{"formula": "MgCd3O4", "sg": "P3m1", "case": "[0001] axis strained uniaxially by +1%", "xc": "AM05", "volume [Å^3/atom]": 15}